Simulation summary

hcp Ru in #194 | WC | electronic DOS in a window of about ±0.2 eV centered on the Fermi energy: 0.829 states/eV per atom | ⟨vF⟩: 6.354 10⁵ m/s
rock salt TiN | DFT-PBEsol | electronic DOS in a window of about ±0.2 eV centered on the Fermi energy: 0.405 states/eV per atom | ⟨vF⟩: 7.284 10⁵ m/s
NiAs-type PtSb, (10-10) surface plane, 7.3 Å film | DFT-PBE | electronic DOS in a window of about ±0.2 eV centered on the Fermi energy: 0.674 states/eV per atom
NbSnS4 in P2/m | PBE+D3(BJ) | electronic DOS in a window of about ±0.2 eV centered on the Fermi energy: 0.442 states/eV per atom | polycrystalline shear modulus in the Voigt-Reuss-Hill approximation: 26.30 GPa | aggregate Young's modulus Y (VRH): 64.36 GPa
FeB-type HfSi in Pnma | DFT-PBE | electronic DOS in a window of about ±0.2 eV centered on the Fermi energy: 0.222 states/eV per atom
CuBr2 in #12, two-dimensional structure, 4 layers | DFT-r2SCAN | electronic DOS in a window of about ±0.2 eV centered on the Fermi energy: 0.702 states/eV per atom
Cd2SSe in P4/mmm, (110) surface, 8.3 Å film | DFT (LDA) (remark: doubtful) | electronic DOS in a window of about ±0.2 eV centered on the Fermi energy: 0.132 states/eV per atom
TaW2 in #69, (100) surface plane, 4.8 Å film | DFT-PBEsol (remark: doubtful: the cells may differ in a second way, such as a distortion that only some of them made, so their differences needn't come from the stated change) | electronic DOS in a window of about ±0.2 eV centered on the Fermi energy: 1.401 states/eV per atom
hexagonal Ti3Sn, (0001) surface plane, 9.4 Å film | PW91 | electronic DOS in a window of about ±0.2 eV centered on the Fermi energy: 1.480 states/eV per atom
AuInSn, (110) thin film, about 9 Å thick, with Al for the outermost In | DFT-PBE (remark: doubtful) | electronic DOS in a window of about ±0.2 eV centered on the Fermi energy: 0.439 states/eV per atom
MoRuNi in C2/m, (001) surface, 12.0 Å film | DFT-r2SCAN | electronic DOS in a window of about ±0.2 eV centered on the Fermi energy: 1.031 states/eV per atom
TiTaS2Te2 in #12, two-dimensional structure, 2 layers | PBE+D3(BJ) | electronic DOS in a window of about ±0.2 eV centered on the Fermi energy: 0.580 states/eV per atom
TiMoN2 in #187, (11-20) surface plane, 3.5 Å film | DFT-r2SCAN | electronic DOS in a window of about ±0.2 eV centered on the Fermi energy: 0.501 states/eV per atom
RuNi2Si6 in #139, (100) surface plane, 3.9 Å film | DFT-r2SCAN | electronic DOS in a window of about ±0.2 eV centered on the Fermi energy: 0.402 states/eV per atom
RbLi4La in P6/mmm | DFT-PBE | electronic DOS in a window of about ±0.2 eV centered on the Fermi energy: 0.869 states/eV per atom
3R-TaS2 | PBE+rVV10L | electronic DOS in a window of about ±0.2 eV centered on the Fermi energy: 0.739 states/eV per atom | ⟨vF⟩: 2.711 10⁵ m/s
rutile CrO2 in #136, (100) surface plane, 8.8 Å film | DFT (LDA) | electronic DOS in a window of about ±0.2 eV centered on the Fermi energy: 0.380 states/eV per atom | DOS spin polarization near EF: 99.96 % | max. atomic spin moment ms: 2.349 μB
Na2Au in #140, (101) surface plane, 10.9 Å film | r2SCAN+SOC | electronic DOS in a window of about ±0.2 eV centered on the Fermi energy: 0.303 states/eV per atom
ordered Zr0.5Hf0.5N in #123, (110) surface plane, 6.8 Å film | DFT (LDA) (remark: doubtful) | electronic DOS in a window of about ±0.2 eV centered on the Fermi energy: 0.318 states/eV per atom
rutile WO2 | r2SCAN+rVV10 | electronic DOS in a window of about ±0.2 eV centered on the Fermi energy: 0.231 states/eV per atom
NiTeSe in P3m1, (11-20) surface, 9.3 Å film | DFT-PBE | electronic DOS in a window of about ±0.2 eV centered on the Fermi energy: 0.505 states/eV per atom
TaV4, (110) film, about 8 Å thick ({321} on the underlying cubic axes), with Ti for the outermost V | DFT-PBE | electronic DOS in a window of about ±0.2 eV centered on the Fermi energy: 1.488 states/eV per atom
NiSi in #59, (010) surface plane, 8.1 Å film | DFT (LDA) | electronic DOS in a window of about ±0.2 eV centered on the Fermi energy: 0.312 states/eV per atom
Fe4CoPt5 in #123, (110) surface plane, 5.7 Å film | DFT-PBEsol | electronic DOS in a window of about ±0.2 eV centered on the Fermi energy: 1.125 states/eV per atom | DOS spin polarization near EF: -50.52 % | max. atomic spin moment ms: 3.140 μB